bare, unpassivated amorphous InGaZnO4, surface Ga atom (bonded to 4 O, and to F of the adsorbate; 0.9 Å below the adsorbate-free surface's top heavy atom) beside reacted XeF2 (split into Xe (on Zn) and 2 × F (on Ga)), θ = 0.86 nm⁻²; r²SCAN+rVV10 (remark: one small patch, and a learned potential made the glass; other products may be lower); shortest Ga–O bond length 1.87 Å; largest bond length d(Ga–O) 2.14 Å; bond length between surface Ga and adsorbate F 1.74 Å
gas-phase reaction Mg(nPr)2 → Mg(nPr) + nPr; a collision-limit estimate on r²SCAN-D4//PBE0-D3(BJ) (remark: not checked against measurements); maximum possible log10 k∞ at 200 °C, k∞ in s⁻¹ -3.2; maximum possible log10 k∞ at 300 °C, k∞ in s⁻¹ 0.9; maximum possible log10 k∞ at 400 °C, k∞ in s⁻¹ 3.7
rutile GeO2 in P42/mnm, Al on Ge's site; HSE; Al–O nearest-neighbour bond length for charge 0 1.83 Å; Al off-site displacement, q = 0 0.09 Å; Al–O nearest-neighbour bond length for charge -1 1.89 Å; Al off-site displacement, q = -1 0.00 Å
Al2O3/GaN(0001) interface with a nearby nitrogen vacancy, 6.1 Å into the GaN from interface 2, the N face, (000-1), of GaN against Al2O3, at a site bonded to 4 Ga, Fermi level at the VBM of GaN, against N2 molecules; HISS (remark: one site in one model; not checked against measurements); formation energy for a defect charge of +2 -0.03 eV; formation energy for a defect charge of +1 1.07 eV; formation energy for a defect charge of 0 4.62 eV; formation energy for a defect charge of -1 8.24 eV
the reaction SiH3CH2CHCH2* → SiH2CH2CHCH2* + H* on Co/Si-terminated CoSi(100); optB88-vdW//rev-vdW-DF2 (remark: not checked against measurements); Δ_rE for separately adsorbed species -0.35 eV
a free-standing (010) film of 3 cation layers cut from monoclinic (P21/c) ZrO2, bare; one-shot HSE06 on r²SCAN+rVV10 orbitals and geometries (remark: not checked against measurements; it may have no barrier to the lower form; only metastable; the k-mesh can miss a band edge); electron affinity from the bulk CBM, averaged over both surfaces 3.58 eV
bare monoclinic HfO2(-111), N atom (in C9H24HfN3; bonded to 2 C and Hf, and to Hf of the surface; one of 2 alike) of the adsorbed product of the step Hf(NEtMe)4 → Hf(NEtMe)3* + NEtMe*, coverage 0.76 per nm²; PBEsol ΔSCF on r²SCAN+rVV10 geometries (remark: its lab check passed, but had no case like this; the product may have lower forms); E_B(N 1s) (adsorbate-free surface E_vac = 0, calibrated to one experimental line) 403.45 eV
dissociative electron capture by gaseous SF4Br to give SF3Br⁻ and atomic fluorine; r²SCAN-D4//ωB97X-D3(BJ) (remark: not checked against measurements; a species has a lower, rearranged form; the neutral has a lower form); 0 K thermochemical threshold energy -0.80 eV
the aqueous cleavage of the Si-O bond of SiH3-OH by HF, 3 further explicit waters, etchant at 1 mol/L, associative path; r²SCAN-D4/SMD//B3LYP-D4 (remark: this method missed its lab check; in ωB97M-V/SMD it lies below a neighboring minimum, so is no barrier from that side); ΔG‡(TS1) relative to separated reactants (Si–F formation + 2 H transfers, 25 °C) 44.0 kJ/mol; relative Gibbs energy of TS2 (2 H transfers, 25 °C, separated reactants = 0) 41.7 kJ/mol
gaseous silicon dichloride (SiCl2), Cl atom (bonded to Si; one of 2 alike), isolated molecular species; r²SCAN ΔSCF on r²SCAN+rVV10 geometries; vacuum-referenced Cl 2p3/2 core-level binding energy calibrated against one experimental peak 206.13 eV; ΔBE(Cl 2p3/2) vs. Cl bonded to H in HCl(g) -1.26 eV; Cl 2p3/2 XPS shift due to initial-state effects, relative to H-bound Cl in HCl vapor 0.06 eV; final-state term of ΔBE(Cl 2p3/2) vs. gas-phase HCl (reference Cl bonded to H) -1.32 eV
bare Mo(110), reaction SiMe3Cl → SiC3H9* + Cl* (SiMe3Cl = chlorotrimethylsilane), 1.12 nm² cell; r²SCAN+rVV10 (remark: this method missed its lab check on barriers); activation energy from the adsorbed state 0.38 eV; apparent activation energy relative to the separated reactants -0.42 eV
a-Si3N4 slab terminated by NH2 (4.3 nm⁻²) and NH (4.3 nm⁻²), MoO2Br2 adsorbed on a full inhibitor layer of acetylacetone (enol) (bound by Hacac + NH2* → C5H7O2* + NH3; 3.4 per nm²), less one molecule per cell,, 1.16 nm² supercell; optB88-vdW//r²SCAN+rVV10 (remark: not checked against measurements; one patch of a glass that a learned potential made; the slab has a lower form); molecular ΔE_ads (negative for binding) -1.05 eV
V_O near the a-HfO2/1L-WS2 interface, a-HfO2, distance to interface 1: 6.1 Å, site coordination: 3 Hf, E_F = E_VBM(ML WS2), reference: O2 molecule; r²SCAN+rVV10 (remark: one site in one model; includes a wider rearrangement of the stack; not converged with the cell's size; a lower structure may be missing; not checked against measurements); formation energy for a defect charge of +2 2.04 eV
Si, defect pair of a silicon interstitial and a substitutional germanium atom, charge +2, C2v symmetry, atom: the defect's Si, with 9 Si and 1 Ge as neighbours; r²SCAN; Einstein wavenumber ν̃_E in the stiffest direction with the remaining atoms held fixed 243 cm-1; middle principal Einstein frequency of the atom with the rest of the lattice held fixed 240 cm-1; lowest principal Einstein frequency of the atom with the rest of the lattice held fixed 240 cm-1; Einstein frequency along the stiffest axis (all other atoms fixed, 64-site supercell, single k-point) 244 cm-1
a regular Si-N bond near the interface of Si2N2O on Si(001), 2.2 Å into the amorphous Si2N2O from interface 1, total charge 0, reaction: Si-N + H2 → Si-H + H-N; r²SCAN (remark: one path at one site in one model; only H's modes are counted, with one too many at the saddle; not checked against measurements); ZPE correction to the forward barrier (H) 0.057 eV; ZPE(TS) − ZPE(initial state), D isotope 0.040 eV; ZPE correction to the reverse activation energy (H) -0.103 eV; ZPVE correction to the reverse reaction barrier with D -0.073 eV; reaction ZPE change, products minus reactants, with ¹H 0.160 eV; ZPE correction to the reaction energy (D) 0.113 eV
the aqueous cleavage of the Ge-O bond of Ge(GeH3)3-OGeH3 (a cluster model of germanium's native oxide) by water, 3 further explicit waters, in pure water, direct path with no adduct; ωB97M-V/SMD//B3LYP-D4 (remark: this method missed its lab check); ΔE_el(separated reactants → reactant complex) -38.4 kJ/mol; electronic energy of the transition state relative to the separated reactants (Ge-O forms, Ge-O breaks and 4 H transfers) 59.9 kJ/mol; E_elec(PC) rel. to isolated reactants -33.1 kJ/mol
TiN(221) slab in Fm-3m, cubic, unreconstructed vicinal with (111) terraces ending in N, minimum-energy edge termination in PBEsol with chemical potentials halfway between their limits, least coordinated site 3-coordinate N, 0.67 N missing per repeat compared with bulk and terraces; GGA-PBEsol (remark: not checked against measurements); work function 4.9 eV; vs observed: TiN (Fm-3m): work function 3.75 eV
a-GaZnO (Ga:Zn = 1:5), O atom (bonded to 3 Zn at 1.89 to 1.92 Å), non-defective cell, melt-quench realization 1; HSE06 on r²SCAN geometries (remark: such values missed their lab check; a learned potential made the glass); oxygen-17 quadrupolar coupling C_Q 4.58 MHz
3C-SiC in F-43m, Al on C's site, charge +1, 2 unpaired electrons, no free-carrier scattering; r²SCAN + T-matrix and Boltzmann transport (remark: this method missed its lab check on dopants that give free carriers; the defect's scattering is probably a little low; leaves out scattering by the defect's spin or reorientation; may not be converged in the phonon mesh; rough, as it's largely extrapolated to long waves; rough, as its electronic state depends on the k-points); 300 K lattice thermal conductivity at a defect density of 1E21 cm-3 71.5 W/(m·K)
H_i defect in amorphous In-Ga-Zn oxide, cation ratio In:Ga:Zn = 2:1:2, S3 (161-atom structural model); HSE06 (relaxed in HSE06) (remark: a learned potential made the glass; not checked against measurements; the RPA puts such levels lower in energy); (+1/-1) transition level below the conduction band minimum (most stable site for each charge state, hydride only for charge -1) -1.06 eV; CTL (+1/-1) depth from the CBM, most stable site at each charge -0.74 eV
individual Ag adatom on the Ru(0001) slab with all fcc sites occupied by H atoms; transition-state theory on r²SCAN+rVV10 (remark: this method missed its lab check on barriers); k_hop per path along the easiest direction (T = 25 °C) 1.4e+08 s⁻¹; k_hop per path along the easiest direction (T = 100 °C) 9e+08 s⁻¹; k_hop per path along the easiest direction (T = 250 °C) 7.2e+09 s⁻¹; k_hop per path along the easiest direction (T = 400 °C) 2.3e+10 s⁻¹
β-Ga2O3 in C2/m, Hg on Ga's site, on the Ga site with 6 O neighbours at a mean 2.00 Å, net spin 1 μB at charge 0 and 0 μB at charge -1; r²SCAN (remark: such values missed their lab check); Franck–Condon relaxation energy in charge state 0 after a vertical transition from charge state -1 0.75 eV; Huang–Rhys factor S for relaxation in charge state 0 from the geometry of charge state -1 24; effective vibrational quantum ħΩ at charge 0 along the generalized coordinate Q between charge states 0 and -1 23 meV; Franck–Condon relaxation energy in charge state -1 after a vertical transition from charge state 0 0.89 eV; Huang–Rhys factor S for relaxation in charge state -1 from the geometry of charge state 0 29; effective vibrational quantum ħΩ at charge -1 along the generalized coordinate Q between charge states 0 and -1 24 meV
gas-phase reaction SiH3(nPr) → SiH4 + propene; PBE0-D3(BJ); transition-state imaginary wavenumber (magnitude) 954 cm-1; d(C-H) of the breaking bond in the transition state 1.700 Å; d(Si-C) of the breaking bond in the transition state 2.125 Å; d_TS(Si-H), forming bond 1.586 Å
amorphous Al2O3 surface with F at an areal density of 7.2 atoms/nm², surface F atom (bonded to Al, and to Al of the adsorbate; 0.4 Å above the adsorbate-free surface's top heavy atom) beside intact adsorbed AlCl3, θ = 0.90 nm⁻²; PBEsol ΔSCF on r²SCAN+rVV10 geometries (remark: its lab check passed, but had no case like this; one small patch, and a learned potential made the glass; the surface is metastable, as it has a lower form; a bond of the surface opens); E_B(F 1s) (adsorbate-free surface E_vac = 0, calibrated to one experimental line) 693.67 eV
GaSb in F-43m, cubic, Si substituting for Sb at the (110) antiphase boundary, charge state -1; r²SCAN (VASP) (remark: not checked against measurements); segregation energy at the site closest to the fault plane (negative = bound) -0.114 eV
α-quartz SiO2(0001) with 9.7 geminal silanols per nm², etch step (*O)2SiF2 + CF2(g) → (*O)SiF2-CF2-*O (CF2 inserting into the Si-O back bond), 1.44 nm² cell; transition-state theory on HSE06-D3(BJ)//r²SCAN+rVV10 (remark: r2SCAN+rVV10 missed its lab check on barriers; a higher saddle may lie on the way); common logarithm of the rate in s⁻¹ per empty site for crossing the barrier from the gas at 1 Torr and 25 °C -14.9; common logarithm of the rate in s⁻¹ per empty site for crossing the barrier from the gas at 1 Torr and 250 °C -8.4; common logarithm of the rate in s⁻¹ per empty site for crossing the barrier from the gas at 1 Torr and 600 °C -4.8; base-10 logarithm of the first-order rate constant in s⁻¹ for reaction of the adsorbed reactant at 25 °C -10.6; base-10 logarithm of the first-order rate constant in s⁻¹ for reaction of the adsorbed reactant at 250 °C -1.5; base-10 logarithm of the first-order rate constant in s⁻¹ for reaction of the adsorbed reactant at 600 °C 3.3
the aqueous equilibrium [Cu(SO4)(H2O)5] + SO4²⁻ ⇌ [Cu(SO4)2(H2O)4]²⁻ + H2O, ligand, in any protonation state: sulfate; ωB97M-V/SMD//B3LYP-D4 with 12 explicit outer waters (remark: this method missed its lab check; the method's mean absolute error on like measurements is 1.8 log units); log10 of the complex formation constant at 25 °C 0.8; standard Gibbs free energy change for the reaction at 25 °C -4.3 kJ/mol
interstitial O2 in amorphous In-Ga-O (In:Ga = 1:2), site next to a void, relaxing at q = 0 to triplet O2 with no O–metal bonds; HISS (remark: a learned potential made the glass; not checked against measurements, and a related check on crystals missed; one site in one model; includes a lasting rearrangement of the glass); (0/−2) CTL below the CBM 1.44 eV; (−1/−2) CTL below the CBM 1.33 eV
subsurface interstitial H under the Si-terminated PtSi(011) surface, axes b < a < c, 1.3 H atoms/nm², most stable site 2.37 to 4.73 Å deep; BEEF-vdW on rescaled rev-vdW-DF2 geometries (remark: the same calculation in rev-vdW-DF2 missed its lab check on pure metals); E_abs = E(host + H) − E(host) − ½ E(H2, gas) 1.57 eV
cubic Sc2O3 in Ia-3, cubic, substitutional nitrogen impurity at the oxygen site, energetically preferred configuration in each charge state; r²SCAN (remark: not checked against measurements); (+2/0) CTL above the VBM 1.03 eV; pressure coefficient of the (+2/0) charge transition level with respect to the valence band edge -10 meV/GPa; d[E_C − ε(+2/0)]/dP 18 meV/GPa
CdI2-type PdTe2; GGA-PBEsol (remark: without dispersion, so weakly bound layers or chains may lie too far apart); unit-cell edge length a 4.041 Å; cell length c 5.068 Å; vs observed: a = 4.03, c = 5.12 Å (CdI2 type (C6))
Ga-substituted Al0.75Sc0.25N in the rocksalt structure (Ga cation-site fraction 16.7%), zero pressure, one Al28Sc12Ga8N48 SQS; r²SCAN; cell parameter a 4.203 Å